DFT results

crystal; system; functional; remark; result
OH-containing amorphous SiO2 (OH/Si molar ratio 1/6, cell composition Si36O75H6); reaction Si-OH + HF → Si-F + H2O of one molecule with one Si-OH bond, at one 1.61 Å bond picked as typical, with the attacked Si bonded to 4 O, and the leaving O to 1 H and 1 Si at an angle of 124° to the bond, with the molecule beside it, before it reacts; r2SCAN+rVV10; the glass is a bond-switching model; "distance from the attacked Si to the leaving O 1.61 Å; distance from the attacked Si to the molecule's F 4.67 Å; distance from the molecule's F to the transferred H 0.97 Å; distance from the leaving O to the transferred H 3.56 Å"
carbon-doped oxide (SiCOH) with two CH3 for every three Si (amorphous Si27C18O45H54 model); reaction Si-O + H2S → Si-SH + H-O of one molecule with one Si-O bond, one representative Si–O–Si bridge (angle 148°, bond to be broken 1.63 Å), attacked Si linked to 3 O and 1 C, leaving O to 2 Si, molecule alongside but not yet reacted; r2SCAN+rVV10; the glass is a bond-switching model; "distance from the attacked Si to the leaving O 1.63 Å; distance from the attacked Si to the molecule's S 3.73 Å; distance from the molecule's S to the transferred H 1.34 Å; distance from the leaving O to the transferred H 2.50 Å"
amorphous-phase SiO2; reaction Si-O + H2S → Si-SH + H-O of one molecule with one Si-O bond, product of attack on a representative 1.62 Å Si–O bond, attacked Si initially coordinated by 4 O, leaving O by 2 Si at 128° to that bond; r2SCAN+rVV10; a learned potential made the glass; "distance from the attacked Si to the leaving O 2.56 Å; distance from the attacked Si to the molecule's S 2.11 Å; distance from the molecule's S to the transferred H 2.70 Å; distance from the leaving O to the transferred H 0.98 Å"
hydrogen-free silicon oxycarbide glass with 9 atomic percent carbon (simulated as Si42C10O64); reaction Si-O + HF → Si-F + H-O of one molecule with one Si-O bond, at one 1.68 Å bond picked for a low product, with the attacked Si bonded to 3 O and 1 C, and the leaving O to 2 Si at an angle of 125° to the bond, in the product; r2SCAN+rVV10; the glass is a bond-switching model; "distance from the attacked Si to the leaving O 3.61 Å; distance from the attacked Si to the molecule's F 1.59 Å; distance from the molecule's F to the transferred H 1.86 Å; distance from the leaving O to the transferred H 0.96 Å"
BPSG dielectric containing three boron and two phosphorus atoms per 14 silicon atoms (represented by Si28B6P4O75); reaction Si-O + H2O → Si-OH + H-O of one molecule with one Si-O bond, in the cleavage product of an individual 1.62 Å Si–O bond chosen for a low-lying transition state, target Si bearing 4 O, departing O shared by 2 Si, bridging angle 133°; r2SCAN+rVV10; the glass is a bond-switching model; "distance from the attacked Si to the leaving O 3.29 Å; distance from the attacked Si to the molecule's O 1.62 Å; distance from the molecule's O to the transferred H 1.69 Å; distance from the leaving O to the transferred H 0.98 Å"
amorphous-phase Hf2Si2O5N2; reaction Si-O + HF → Si-F + H-O of one molecule with one Si-O bond, at one 1.64 Å bond picked for a low transition state and for a low product, with the attacked Si bonded to 3 O and 1 N, and the leaving O to 1 Si and 2 Hf at angles of 90° and 138° to the bond, in the product; r2SCAN+rVV10; "a learned potential made the glass; other bonds change too; the attacked bond doesn't fully break"; "distance from the attacked Si to the leaving O 1.74 Å; distance from the attacked Si to the molecule's F 1.91 Å; distance from the molecule's F to the transferred H 2.18 Å; distance from the leaving O to the transferred H 0.97 Å"
amorphous-phase Y2Si2O7; reaction Si-O + H2O → Si-OH + H-O of one molecule with one Si-O bond, at one 1.7 Å bond picked for a low product, with the attacked Si bonded to 4 O, and the leaving O to 2 Si and 1 Y at angles of 128° and 139° to the bond, in the product; r2SCAN+rVV10; "a learned potential made the glass; other bonds change too"; "distance from the attacked Si to the leaving O 3.44 Å; distance from the attacked Si to the molecule's O 1.68 Å; distance from the molecule's O to the transferred H 2.79 Å; distance from the leaving O to the transferred H 1.01 Å"
Si30C10O55H30 supercell representing OSG (SiCOH) with 1 terminal methyl per 3 Si; reaction Si-O + HCl → Si-Cl + H-O of one molecule with one Si-O bond, at one 1.63 Å bond picked for a low product, with the attacked Si bonded to 3 O and 1 C, and the leaving O to 2 Si at an angle of 151° to the bond, in the product; r2SCAN+rVV10; the glass is a bond-switching model; "distance from the attacked Si to the leaving O 4.18 Å; distance from the attacked Si to the molecule's Cl 2.07 Å; distance from the molecule's Cl to the transferred H 2.36 Å; distance from the leaving O to the transferred H 0.97 Å"
Si32P4O74 model of phosphosilicate glass with one phosphorus atom per eight silicon atoms; reaction Si-O + H2O → Si-OH + H-O of one molecule with one Si-O bond, at one 1.65 Å bond picked for a low product, with the attacked Si bonded to 4 O, and the leaving O to 1 P and 1 Si at an angle of 130° to the bond, with the molecule beside it, before it reacts; r2SCAN+rVV10; the glass is a bond-switching model; "distance from the attacked Si to the leaving O 1.65 Å; distance from the attacked Si to the molecule's O 3.71 Å; distance from the molecule's O to the transferred H 0.97 Å; distance from the leaving O to the transferred H 3.21 Å"
amorphous-phase Zn2SiO4; reaction Si-O + H2O → Si-OH + H-O of one molecule with one Si-O bond, at one 1.59 Å bond picked for a low product, with the attacked Si bonded to 4 O, and the leaving O to 1 Si and 1 Zn at an angle of 145° to the bond, in the product; r2SCAN+rVV10; "a learned potential made the glass; other bonds change too; the molecule splits at another bond first"; "distance from the attacked Si to the leaving O 3.62 Å; distance from the attacked Si to the molecule's O 1.65 Å; distance from the molecule's O to the transferred H 3.15 Å; distance from the leaving O to the transferred H 0.98 Å"
organosilicate glass (SiCOH) with 25% of its bridges as Si-CH2-Si (Si32C16O48H32 model); reaction Si-O + HBr → Si-Br + H-O of one molecule with one Si-O bond, one 1.64 Å bond screened for a low transition-state energy, first shell of attacked Si: 3 O and 1 C, of leaving O: 2 Si at 135° from the bond, results at the product geometry; r2SCAN+rVV10; the glass is a bond-switching model; "distance from the attacked Si to the leaving O 4.08 Å; distance from the attacked Si to the molecule's Br 2.25 Å; distance from the molecule's Br to the transferred H 2.41 Å; distance from the leaving O to the transferred H 0.96 Å"
amorphous-phase Si4O5N2; reaction Si-O + H2O → Si-OH + H-O of one molecule with one Si-O bond, at one 1.67 Å bond picked for a low product, with the attacked Si bonded to 3 O and 1 N, and the leaving O to 2 Si at an angle of 91° to the bond, at the transition state; r2SCAN+rVV10; "a learned potential made the glass; the highest of 3 saddles"; "distance from the attacked Si to the leaving O 2.20 Å; distance from the attacked Si to the molecule's O 1.84 Å; distance from the molecule's O to the transferred H 0.99 Å; distance from the leaving O to the transferred H 2.07 Å"